Relaxed structures from a DFT study of WF6 adsorbed on bare ZrN(100)

They can include metastable forms and reference structures, such as a clean host or a free molecule. Learned potentials proposed many of the starting structures, and made any amorphous part.

A slab (F6N52WZr52), relaxed in r2SCAN+rVV10 with the first 52 atoms held:
111
Lattice="11.6696 0 0 0 11.6696 0 0 0 28" pbc="T T F"
N 0 0 5
Zr 2.244 0.449 5
N 4.488 0.898 5
Zr 6.732 1.347 5
N 8.977 1.795 5
Zr 11.221 2.244 5
N 1.795 2.693 5
Zr 4.04 3.142 5
N 6.284 3.591 5
Zr 8.528 4.04 5
N 10.772 4.488 5
Zr 1.347 4.937 5
N 3.591 5.386 5
Zr 5.835 5.835 5
N 8.079 6.284 5
Zr 10.323 6.732 5
N 0.898 7.181 5
Zr 3.142 7.63 5
N 5.386 8.079 5
Zr 7.63 8.528 5
N 9.874 8.977 5
Zr 0.449 9.425 5
N 2.693 9.874 5
Zr 4.937 10.323 5
N 7.181 10.772 5
Zr 9.425 11.221 5
Zr 0 0 7.289
N 2.244 0.449 7.289
Zr 4.488 0.898 7.289
N 6.732 1.347 7.289
Zr 8.977 1.795 7.289
N 11.221 2.244 7.289
Zr 1.795 2.693 7.289
N 4.04 3.142 7.289
Zr 6.284 3.591 7.289
N 8.528 4.04 7.289
Zr 10.772 4.488 7.289
N 1.347 4.937 7.289
Zr 3.591 5.386 7.289
N 5.835 5.835 7.289
Zr 8.079 6.284 7.289
N 10.323 6.732 7.289
Zr 0.898 7.181 7.289
N 3.142 7.63 7.289
Zr 5.386 8.079 7.289
N 7.63 8.528 7.289
Zr 9.874 8.977 7.289
N 0.449 9.425 7.289
Zr 2.693 9.874 7.289
N 4.937 10.323 7.289
Zr 7.181 10.772 7.289
N 9.425 11.221 7.289
N 0 0.009 9.62
Zr 2.243 0.441 9.578
N 4.497 0.899 9.612
Zr 6.739 1.364 9.559
N 8.973 1.79 9.641
Zr 11.202 2.256 9.558
N 1.792 2.689 9.623
Zr 4.053 3.143 9.568
N 10.777 4.494 9.641
Zr 1.328 4.93 9.579
N 3.591 5.384 9.623
Zr 5.852 5.826 9.569
Zr 10.313 6.717 9.556
N 0.887 7.174 9.617
Zr 3.145 7.635 9.58
N 5.392 8.068 9.606
Zr 7.629 8.518 9.569
N 9.874 8.979 9.626
Zr 0.458 9.421 9.577
N 2.693 9.874 9.597
Zr 4.934 10.32 9.581
N 7.186 10.78 9.62
Zr 9.426 11.245 9.577
N 6.287 3.593 9.655
Zr 8.551 4.024 9.68
N 8.08 6.28 9.656
Zr 4.481 0.876 11.766
N 6.706 1.327 11.8
N 11.264 2.221 11.789
Zr 1.81 2.686 11.775
Zr 3.586 5.396 11.776
N 5.826 5.841 11.85
N 10.326 6.765 11.797
Zr 0.908 7.193 11.772
Zr 5.369 8.086 11.769
Zr 9.886 8.99 11.773
Zr 2.694 9.871 11.773
Zr 7.175 10.76 11.771
Zr 0.016 11.663 11.774
N 2.24 0.448 11.911
N 4.047 3.141 11.899
Zr 6.229 3.575 11.908
N 8.529 4.039 11.881
N 1.373 4.944 11.89
Zr 8.073 6.341 11.908
N 3.144 7.63 11.917
N 7.632 8.523 11.899
N 0.448 9.42 11.914
N 4.934 10.326 11.918
N 9.432 11.197 11.89
Zr 8.987 1.771 11.954
Zr 10.799 4.483 11.954
F 8.338 1.823 14.028
F 6.778 3.708 13.968
W 8.871 3.811 13.981
F 10.5 5.07 14.026
F 8.158 5.782 13.967
F 10.432 2.772 14.462
F 8.668 3.948 15.878

A slab (F6N52WZr52), relaxed in r2SCAN+rVV10 with the first 52 atoms held:
111
Lattice="11.6696 0 0 0 11.6696 0 0 0 28" pbc="T T F"
N 0 0 5
Zr 2.244 0.449 5
N 4.488 0.898 5
Zr 6.732 1.347 5
N 8.977 1.795 5
Zr 11.221 2.244 5
N 1.795 2.693 5
Zr 4.04 3.142 5
N 6.284 3.591 5
Zr 8.528 4.04 5
N 10.772 4.488 5
Zr 1.347 4.937 5
N 3.591 5.386 5
Zr 5.835 5.835 5
N 8.079 6.284 5
Zr 10.323 6.732 5
N 0.898 7.181 5
Zr 3.142 7.63 5
N 5.386 8.079 5
Zr 7.63 8.528 5
N 9.874 8.977 5
Zr 0.449 9.425 5
N 2.693 9.874 5
Zr 4.937 10.323 5
N 7.181 10.772 5
Zr 9.425 11.221 5
Zr 0 0 7.289
N 2.244 0.449 7.289
Zr 4.488 0.898 7.289
N 6.732 1.347 7.289
Zr 8.977 1.795 7.289
N 11.221 2.244 7.289
Zr 1.795 2.693 7.289
N 4.04 3.142 7.289
Zr 6.284 3.591 7.289
N 8.528 4.04 7.289
Zr 10.772 4.488 7.289
N 1.347 4.937 7.289
Zr 3.591 5.386 7.289
N 5.835 5.835 7.289
Zr 8.079 6.284 7.289
N 10.323 6.732 7.289
Zr 0.898 7.181 7.289
N 3.142 7.63 7.289
Zr 5.386 8.079 7.289
N 7.63 8.528 7.289
Zr 9.874 8.977 7.289
N 0.449 9.425 7.289
Zr 2.693 9.874 7.289
N 4.937 10.323 7.289
Zr 7.181 10.772 7.289
N 9.425 11.221 7.289
Zr 2.248 0.437 9.573
N 4.492 0.894 9.622
Zr 6.742 1.341 9.576
N 8.977 1.795 9.596
Zr 11.218 2.244 9.581
N 1.799 2.699 9.619
Zr 4.038 3.161 9.57
N 6.284 3.601 9.615
Zr 8.531 4.037 9.581
N 10.782 4.492 9.608
Zr 1.351 4.956 9.566
N 3.588 5.38 9.635
Zr 5.818 5.854 9.554
N 8.073 6.285 9.624
Zr 10.333 6.734 9.57
Zr 7.604 8.522 9.584
N 9.87 8.975 9.63
Zr 0.463 9.414 9.565
N 2.688 9.88 9.635
Zr 4.93 10.297 9.553
N 7.172 10.767 9.621
Zr 9.43 11.225 9.58
N 0.008 11.658 9.611
N 0.905 7.184 9.666
Zr 3.167 7.636 9.674
N 5.389 8.08 9.677
Zr 11.659 0.008 11.77
Zr 4.495 0.913 11.766
Zr 8.978 1.794 11.772
Zr 1.79 2.688 11.771
Zr 6.3 3.581 11.764
Zr 10.764 4.468 11.768
N 1.336 4.924 11.838
N 5.863 5.803 11.762
Zr 8.093 6.277 11.775
Zr 9.867 8.989 11.78
N 0.436 9.431 11.838
N 4.944 10.367 11.761
Zr 7.191 10.786 11.774
N 2.243 0.453 11.89
N 6.729 1.342 11.911
N 11.221 2.246 11.917
N 4.04 3.141 11.888
N 8.522 4.038 11.916
Zr 3.607 5.361 11.902
N 10.328 6.733 11.905
Zr 0.84 7.169 11.916
N 3.121 7.626 11.862
N 7.664 8.537 11.909
Zr 2.7 9.904 11.902
N 9.43 11.22 11.917
Zr 5.4 8.08 12.084
F 3.311 5.673 14.033
F 1.438 7.288 13.973
W 3.506 7.705 13.974
F 2.54 9.503 14.033
F 5.38 6.929 14.111
F 4.935 9.142 14.111
F 3.567 7.717 15.883

A slab (F6N52WZr52), relaxed in rev-vdW-DF2 with the first 52 atoms held:
111
Lattice="11.6754 0 0 0 11.6754 0 0 0 28.014" pbc="T T F"
N 0 0 5.003
Zr 2.245 0.449 5.003
N 4.49 0.898 5.003
Zr 6.735 1.348 5.003
N 8.982 1.796 5.003
Zr 11.227 2.245 5.003
N 1.796 2.694 5.003
Zr 4.042 3.144 5.003
N 6.287 3.593 5.003
Zr 8.532 4.042 5.003
N 10.777 4.49 5.003
Zr 1.348 4.939 5.003
N 3.593 5.389 5.003
Zr 5.838 5.838 5.003
N 8.083 6.287 5.003
Zr 10.328 6.735 5.003
N 0.898 7.185 5.003
Zr 3.144 7.634 5.003
N 5.389 8.083 5.003
Zr 7.634 8.532 5.003
N 9.879 8.982 5.003
Zr 0.449 9.43 5.003
N 2.694 9.879 5.003
Zr 4.939 10.328 5.003
N 7.185 10.777 5.003
Zr 9.43 11.227 5.003
Zr 0 0 7.293
N 2.245 0.449 7.293
Zr 4.49 0.898 7.293
N 6.735 1.348 7.293
Zr 8.982 1.796 7.293
N 11.227 2.245 7.293
Zr 1.796 2.694 7.293
N 4.042 3.144 7.293
Zr 6.287 3.593 7.293
N 8.532 4.042 7.293
Zr 10.777 4.49 7.293
N 1.348 4.939 7.293
Zr 3.593 5.389 7.293
N 5.838 5.838 7.293
Zr 8.083 6.287 7.293
N 10.328 6.735 7.293
Zr 0.898 7.185 7.293
N 3.144 7.634 7.293
Zr 5.389 8.083 7.293
N 7.634 8.532 7.293
Zr 9.879 8.982 7.293
N 0.449 9.43 7.293
Zr 2.694 9.879 7.293
N 4.939 10.328 7.293
Zr 7.185 10.777 7.293
N 9.43 11.227 7.293
N 0.007 0.001 9.615
Zr 2.251 0.466 9.563
N 4.487 0.892 9.637
Zr 6.719 1.358 9.566
N 8.979 1.793 9.623
Zr 11.241 2.247 9.574
N 6.293 3.598 9.637
Zr 8.516 4.035 9.583
N 10.779 4.489 9.624
Zr 1.366 4.929 9.574
Zr 5.829 5.823 9.56
N 8.075 6.282 9.619
Zr 10.332 6.739 9.58
N 0.903 7.175 9.612
Zr 3.144 7.622 9.574
N 5.388 8.085 9.625
Zr 7.641 8.529 9.578
N 9.88 8.98 9.605
Zr 0.446 9.428 9.581
N 2.698 9.884 9.62
Zr 4.939 10.35 9.581
N 7.184 10.785 9.621
Zr 9.428 11.221 9.578
N 1.799 2.695 9.651
Zr 4.061 3.13 9.696
N 3.595 5.386 9.651
N 2.218 0.426 11.808
N 6.775 1.326 11.812
Zr 8.994 1.789 11.778
Zr 10.773 4.499 11.779
N 5.844 5.872 11.805
Zr 8.092 6.299 11.774
Zr 0.885 7.188 11.774
Zr 5.4 8.095 11.776
Zr 9.88 8.979 11.779
Zr 2.687 9.866 11.773
Zr 7.199 10.774 11.778
Zr 11.67 11.657 11.771
Zr 4.498 0.858 11.93
N 11.233 2.244 11.903
Zr 1.744 2.679 11.905
N 4.056 3.134 11.921
Zr 6.327 3.596 11.932
N 8.558 4.05 11.895
N 1.338 4.946 11.857
Zr 3.589 5.444 11.905
N 10.331 6.737 11.915
N 3.145 7.629 11.902
N 7.635 8.529 11.913
N 0.445 9.431 11.915
N 4.944 10.305 11.894
N 9.428 11.224 11.91
F 3.84 0.936 14.027
F 2.264 2.821 13.995
W 4.361 2.933 14.015
F 6.004 4.184 14.026
F 3.656 4.911 13.995
F 5.923 1.893 14.508
F 4.131 3.09 15.914

A slab (F6N52WZr52), relaxed in vdW-DF2 with the first 52 atoms held:
111
Lattice="11.9497 0 0 0 11.9497 0 0 0 28.672" pbc="T T F"
N 0 0 5.12
Zr 2.298 0.46 5.12
N 4.596 0.92 5.12
Zr 6.894 1.379 5.12
N 9.192 1.838 5.12
Zr 11.49 2.298 5.12
N 1.838 2.758 5.12
Zr 4.137 3.217 5.12
N 6.435 3.677 5.12
Zr 8.733 4.137 5.12
N 11.03 4.596 5.12
Zr 1.379 5.056 5.12
N 3.677 5.515 5.12
Zr 5.975 5.975 5.12
N 8.273 6.435 5.12
Zr 10.571 6.894 5.12
N 0.92 7.353 5.12
Zr 3.217 7.813 5.12
N 5.515 8.273 5.12
Zr 7.813 8.733 5.12
N 10.111 9.192 5.12
Zr 0.46 9.651 5.12
N 2.758 10.111 5.12
Zr 5.056 10.571 5.12
N 7.353 11.03 5.12
Zr 9.651 11.49 5.12
Zr 0 0 7.464
N 2.298 0.46 7.464
Zr 4.596 0.92 7.464
N 6.894 1.379 7.464
Zr 9.192 1.838 7.464
N 11.49 2.298 7.464
Zr 1.838 2.758 7.464
N 4.137 3.217 7.464
Zr 6.435 3.677 7.464
N 8.733 4.137 7.464
Zr 11.03 4.596 7.464
N 1.379 5.056 7.464
Zr 3.677 5.515 7.464
N 5.975 5.975 7.464
Zr 8.273 6.435 7.464
N 10.571 6.894 7.464
Zr 0.92 7.353 7.464
N 3.217 7.813 7.464
Zr 5.515 8.273 7.464
N 7.813 8.733 7.464
Zr 10.111 9.192 7.464
N 0.46 9.651 7.464
Zr 2.758 10.111 7.464
N 5.056 10.571 7.464
Zr 7.353 11.03 7.464
N 9.651 11.49 7.464
Zr 2.308 0.484 9.796
Zr 6.87 1.395 9.796
Zr 11.508 2.3 9.798
Zr 8.709 4.128 9.809
Zr 1.404 5.042 9.804
Zr 5.96 5.952 9.793
Zr 10.574 6.9 9.807
Zr 3.217 7.799 9.798
Zr 7.823 8.728 9.804
N 10.111 9.192 9.841
Zr 0.455 9.648 9.808
Zr 5.055 10.601 9.807
Zr 9.65 11.482 9.805
N 0.009 0.002 9.858
N 4.592 0.913 9.881
N 9.191 1.835 9.87
N 1.844 2.761 9.902
Zr 4.164 3.198 9.938
N 6.439 3.682 9.882
N 11.03 4.594 9.87
N 3.678 5.51 9.902
N 8.261 6.427 9.862
N 0.925 7.341 9.852
N 5.515 8.277 9.872
N 2.762 10.118 9.865
N 7.353 11.04 9.865
N 2.267 0.438 12.069
N 6.939 1.356 12.066
Zr 9.213 1.83 12.066
Zr 11.019 4.611 12.067
N 1.369 5.062 12.121
N 5.976 6.012 12.065
Zr 8.284 6.452 12.062
Zr 0.896 7.359 12.061
Zr 5.533 8.293 12.064
Zr 10.111 9.189 12.067
Zr 2.749 10.09 12.06
Zr 7.374 11.025 12.066
Zr 11.944 11.921 12.059
N 11.498 2.297 12.175
Zr 1.759 2.741 12.21
N 4.151 3.207 12.186
N 8.762 4.146 12.163
Zr 3.666 5.598 12.209
N 10.571 6.895 12.186
N 3.219 7.807 12.175
N 7.812 8.729 12.183
N 0.455 9.654 12.187
N 5.064 10.544 12.161
N 9.649 11.488 12.179
Zr 4.605 0.876 12.257
Zr 6.478 3.674 12.259
F 2.342 2.863 14.297
F 3.773 5.01 14.296
F 3.956 0.917 14.368
W 4.507 2.971 14.357
F 6.192 4.271 14.365
F 6.096 1.912 14.865
F 4.272 3.132 16.302
